Computed values

When the Ga_{Zr}-F_{i} associate in monoclinic ZrO2 (in its lowest form at each charge) is calculated with HSE06 hybrid DFT (remark: not checked against measurements), the transition level above the valence band top at a hydrostatic volume change of -1.5% (0/-2) is 2.052 eV, the transition level above the valence band top at a hydrostatic volume change of +1.5% (0/-2) is 2.157 eV, the transition level above the valence band top at -2% biaxial strain in the (001) plane (0/-2) is 2.235 eV, the transition level above the valence band top at +2% biaxial strain in the (001) plane (0/-2) is 2.049 eV, the transition level above the valence band top at -1% strain under uniaxial stress along [100] (0/-2) is 2.070 eV and the transition level above the valence band top at +1% strain under uniaxial stress along [100] (0/-2) is 2.138 eV.
When the reaction F* + H* → HF(g) (recombinative desorption) at the two atoms of one dimer (Ge-F and Ge-H) on otherwise Cl-covered Si(001)-2×1 (2.36 nm² cell) is calculated with transition-state theory on HSE06-D3(BJ)//r2SCAN+rVV10 (remark: r2SCAN+rVV10 missed its lab check on barriers), the log10 of the rate constant of crossing the barrier in s⁻¹ (400 °C) is 0.0, the log10 of the rate constant of crossing the barrier in s⁻¹ (600 °C) is 3.1, the log10 of the rate constant of crossing the barrier in s⁻¹ (800 °C) is 5.0 and the log10 of the rate constant of crossing the barrier in s⁻¹ (1000 °C) is 6.3.
When a surface Co atom (bonded to 9 Co, and to Cl of the adsorbate; 0.2 Å above the adsorbate-free surface's top heavy atom; one of 3 alike) beside intact adsorbed AlCl3 on bare Co(0001) surface (coverage 1.19 per nm²) is calculated with r2SCAN on r2SCAN+rVV10 geometries (remark: at best metastable, as a reacted form is lower), the Bader charge of Co (ground state) is 0.13 e, the Bader charge of Co (with the core hole, counting its charge) is 0.02 e, the local spin moment of Co (ground state) is 1.87 μB and the local spin moment of Co (with the core hole) is 0.53 μB.
When the reaction HF(g) → F(surface) + 1/2 H2(g) on (2×2)-O/Ir(111) (¼ ML, fcc hollow) after adsorption of 15.7 F per nm² (1.02 nm² cell) is calculated with rev-vdW-DF2//r2SCAN+rVV10 (remark: r2SCAN+rVV10 missed its lab check; a rebuilt layer, which a real surface needn't reach), the mean reaction energy (from zero up to this coverage) is 0.69 eV.
When an ordered monolayer of C6H6O (R-OH → RO* + ½ H2, R = phenyl) on clean RuAl(110) surface (3.19 molecules per nm², 2 per cell) is calculated with r2SCAN+rVV10 on rev-vdW-DF2 geometries (remark: not checked against measurements; r2SCAN+rVV10's magnetism here may be an artefact), the work function of the uncoated surface is 4.82 eV.
When Ti on Mg's site next to a vacancy of Mg in MgO (Fm-3m) (charge -2, spin 1, about C2v symmetry, nucleus: O with 5 Mg at 2.07 to 2.13 Å and 1 Ti at 2.21 Å, 2.21 Å from the atom with the most spin, mean of 2 alike) is calculated with r2SCAN on HSE06 geometries (remark: in a test radical the isotropic part was over 25% off the all-electron value), the isotropic ¹⁷O hyperfine coupling a is -0.57 MHz and the axial ¹⁷O hyperfine coupling b (A∥ = a + 2b) is -1.55 MHz.
When the reaction CH3* + H* → CH4(g) (recombinative desorption) at two bonded surface atoms (Ga-CH3 and N-H) on otherwise clean GaN(10-10) slab with a single In atom in the nearest like top site that has no bond to the site (1.32 nm² cell) is calculated with HSE06-D3(BJ)//r2SCAN+rVV10 (remark: not checked against measurements), the reaction energy (to the separated products) is 1.74 eV, the reaction energy (to the adsorbed products, before desorption) is 1.44 eV and the desorption energy of the gaseous product is 0.30 eV.
When a free-standing (101) film of 6 cation layers cut from tetragonal (P42/nmc) Hf0.5Zr0.5O2 (indexed on a 3.6 × 3.6 × 5.2 Å cell, Hf and Zr in alternate planes, bare, doped with 2 In for Hf and 1 O vacancy per 45 Å² cell, dopants in the middle layers) is calculated with one-shot HSE06 on r2SCAN+rVV10 orbitals and geometries (remark: not checked against measurements; the doped film is only metastable; includes a rearrangement of a face), the solution energy (taking up bixbyite In2O3 and giving off monoclinic HfO2) is 0.517 eV per In.
We ran HSE06 hybrid DFT on the S_{Te} defect in cubic CdTe and found that its only stable charge is 0.00 e.
When the dissociation of adsorbed SiBrN(CH3)2 into adsorbed SiN(CH3)2 and Br on Mo/Si-terminated tetragonal MoSi2(110) is calculated with RPBE//rev-vdW-DF2 (remark: the saddle has no imaginary mode on a rigid slab), the activation barrier from the adsorbed reactant is 0.28 eV.
We ran r2SCAN+rVV10 on the reaction Si-O + H2S → Si-SH + H-O of one molecule with one Si-O bond in porous organosilicate glass (SiCOH) with two methyl groups to three Si (modelled as Si27C18O45H54) (at one 1.63 Å bond picked for a low product, with the attacked Si bonded to 3 O and 1 C, and the leaving O to 2 Si at an angle of 151° to the bond) (remark: the glass is a bond-switching model; rough, as the saddle's unstable mode wasn't resolved) and found that its zero-point correction to the transition-state energy (relative to the free gas and the empty glass) is 0.08 eV.
We ran HSE06 hybrid DFT on an O vacancy near the interface of HfO2/SiO2 on Si(001) (model 2) (2.0 Å into the amorphous HfO2 from interface 3, the second interface of SiO2 with HfO2, at a site bonded to 3 Hf) (remark: one site in one model; one charge is only metastable; the defect moves or rebonds away from this site; a nearby site is lower; a lower state of another sort isn't counted; a lower structure may be missing; this method missed its lab check) and found that its transition level above valence band of Si (+2/+1) is 2.97 eV, its transition level below conduction band of Si (+2/+1) is -1.84 eV, its transition level above valence band of amorphous HfO2 (+2/+1) is 5.86 eV, its transition level below conduction band of amorphous HfO2 (+2/+1) is -0.31 eV, its transition level above valence band of amorphous SiO2 (+2/+1) is 6.55 eV and its transition level below conduction band of amorphous SiO2 (+2/+1) is 0.92 eV.
When vanadium (V, which isn't a vacancy) on Si's site in Si2N2O (Cmc21) (charge 0, spin 1/2, about C1 symmetry, nucleus: V with 1 O at 1.75 Å and 3 N at 1.84 to 1.85 Å, part of the defect and with the most spin) is calculated with r2SCAN on HSE06 geometries (remark: transition-metal guests' couplings missed their lab check; the orbital term is left out, and may be large), the axial ⁵¹V hyperfine coupling b (A∥ = a + 2b) is -85.7 MHz.
When the reaction Pt(CH3)3(Cp)* → Pt(CH3)3* + (Cp)* on Si-terminated PtSi(011) (axes b < a < c) precovered with 5.7 Cl per nm² (1.58 nm² cell) is calculated with RPBE//rev-vdW-DF2 (remark: the surface itself rearranges; the layer rearranges into a higher form than its reference, and a lower one may exist; the clean surface's value is doubtful; DFT didn't follow the whole path; it binds differently on the clean surface), the energy of the transition state less that on the clean surface, both relative to the gas is 1.46 eV.
When interstitial H near the interface of amorphous ZrO2 on amorphous Al2O3 (1.4 Å into the amorphous Al2O3 from interface 2, bonded to 1 O at charge +1, bonded to 1 Zr at charge -1) is calculated with HSE06 hybrid DFT (remark: one site in one model; a metastable level; the H stays a proton, with its electrons on the stack's own atoms; this method missed its lab check; includes rebonding), the vertical level above valence band of amorphous ZrO2 (charge -1 to 0) is 0.36 eV, the relaxation energy after the vertical transition (charge -1 to 0) is 3.02 eV and the mass-weighted displacement ΔQ between the charge states (0/-1) is 15.0 amu^½ Å.
We ran HSE06 hybrid DFT on Ga on In's site next to N on O's site in bixbyite In2O3 (Ia-3) (charge +3, spin 1, on the In site with 6 O at a mean 2.19 Å, about C1 symmetry, nucleus: In with 6 O at 2.09 to 2.44 Å, 3.3 Å from the atom with the most spin) (remark: the ground state is unsure; the isotropic part lacks core polarization) and found that its isotropic ¹¹⁵In hyperfine coupling a is 12.4 MHz and its axial ¹¹⁵In hyperfine coupling b (A∥ = a + 2b) is 3.11 MHz.